Computed values

- CuAl$_{3}$P$_{2}$S$_{2}$ [#115]: AK13 harmonic average of the effective mass of holes over crystal directions 1.352 m₀
- ZnSc2SnN4 [I-4]: HSE06 CBM effective mass 0.48 m₀
- ZrPt$_{4}$Sn [#216]: HSE06 enthalpy of formation -0.67 eV atom⁻¹
- Ti$_{2}$Pt$_{2}$GeC [#160]: r2SCAN CBM effective mass 0.41 m₀